compound & system & functional & result \\
\hline
w-GaN:Sc with Sc at 50% of cation sites & (0001) film at -3% biaxial strain, one quasi-random Ga24Sc24N48 cell, uniform polarization reversal through the layered hexagonal structure & r2SCAN+rVV10 & ferroelectric polarization Ps along c, half of the total reversal 2P_s 120.3 μC/cm2; average relative displacement of anions and cations on polarization reversal 1.273 Å; Z* of an anion averaged over its travel -2.93 e \\
wurtzite AlN with charge-compensating vacancies on 2.08% of cation sites and 2.08% of N sites & stress-free, Al47N47 cell, uniform polarization reversal through the layered hexagonal structure & GGA-PBEsol & ferroelectric polarization Ps along c, half of the total reversal 2P_s 125.5 μC/cm2 \\